Cu9O8(O2) [P-1]
functional: r²SCAN+U+rVV10
shear modulus: 42 GPa
Young's modulus: 113 GPa

Se5S [P1], (010) facet
functional: r²SCAN+rVV10
surface energy: 0.17 J/m2

WIrSi [Pnma]
functional: r2SCAN
density: 15.83 g/cm³
energy above competing phases: 91 meV/atom
states at Fermi level: 0.17 per eV per atom

Na2Tb3Mg2B4 [P-3m1]
functional: r²SCAN+rVV10
volume: 19.4 Å³/atom

Sr3Ca3CuNi4O15 [R3]
functional: HSE06
calculated band gap: 2.68 eV

Ag12RhWO8(PO4)2 [F23]
functional: r2SCAN
volume: 14.2 Å³/atom

Rb6K2Na3InAl4F24 [R-3m]
functional: HSE06
calculated band gap: 4.97 eV

Cs2Na10Pt13Cu10 [C2/m]
functional: r2SCAN
density: 9.14 g/cm³
energy above competing phases: 51 meV/atom
cohesive energy: 3.79 eV/atom
states at Fermi level: 0.37 per eV per atom